Calculated properties

Formula  Space group  System  Method  Result
MnVSi2  P2_1, no. 4  -3.6% uniaxial deformation along [010]  MACE-MPA-0 (machine-learned potential)  E(ε) − E(0) 13.33 meV/atom; tension-positive uniaxial stress -9.603 GPa
GeSb2Se2Te2  R-3m, no. 166  -  MACE-MPA-0 (machine-learned potential)  atomic volume 27.4 Å³/atom